DFT results

r2SCAN+rVV10 predicts that an unsupported 8-cation-layer (101) slab cleaved from ferroelectric o-HfO2 (Pca21) (polar axis c, with 3 HCl taken up on each face per 36 Å² cell) (remark: not checked against measurements; it may have no barrier to the lower form; only metastable) has a layer-averaged cation Bader charge (cation layer 1, numbered from the positive face of the polarisation) of 2.59 e, a layer-averaged cation Bader charge (cation layer 2, numbered from the positive face of the polarisation) of 2.63 e, a layer-averaged cation Bader charge (cation layer 3, numbered from the positive face of the polarisation) of 2.65 e, a layer-averaged cation Bader charge (cation layer 4, numbered from the positive face of the polarisation) of 2.66 e, a layer-averaged cation Bader charge (cation layer 5, numbered from the positive face of the polarisation) of 2.67 e and a layer-averaged cation Bader charge (cation layer 6, numbered from the positive face of the polarisation) of 2.66 e.
r2SCAN+rVV10 predicts that a freestanding (0001)-oriented film of wurtzite ZnO (P63mc, 6 cation layers thick) (2×2 cell, with 4 × (F⁻ added on the positive face and H⁺ added on the negative face) per 36 Å² cell) (remark: not checked against measurements; the relaxation didn't fully converge; without spin, though a triplet is lower in r2SCAN+rVV10) has a layer-averaged cation Bader charge (cation layer 1, numbered from the positive face of the polarisation) of 1.46 e, a layer-averaged cation Bader charge (cation layer 2, numbered from the positive face of the polarisation) of 1.29 e, a layer-averaged cation Bader charge (cation layer 3, numbered from the positive face of the polarisation) of 1.27 e, a layer-averaged cation Bader charge (cation layer 4, numbered from the positive face of the polarisation) of 1.27 e, a layer-averaged cation Bader charge (cation layer 5, numbered from the positive face of the polarisation) of 1.27 e and a layer-averaged cation Bader charge (cation layer 6, numbered from the positive face of the polarisation) of 0.97 e.
r2SCAN+rVV10 gives a T-phase (P42/nmc) Hf0.5Zr0.5O2 (100) film with 8 layers of metal ions and vacuum on both sides (indexed on a 3.6 × 3.6 × 5.2 Å cell, Hf and Zr in alternate planes, with 3 HCl taken up on each face per 37 Å² cell) (remark: not checked against measurements) a mean cation Bader charge Q_B in cation layer 1 from the surface, averaged over the upper and lower faces of 2.59 e, a mean cation Bader charge Q_B in cation layer 2 from the surface, averaged over the upper and lower faces of 2.66 e, a mean cation Bader charge Q_B in cation layer 3 from the surface, averaged over the upper and lower faces of 2.68 e and a mean cation Bader charge Q_B in cation layer 4 from the surface, averaged over the upper and lower faces of 2.68 e.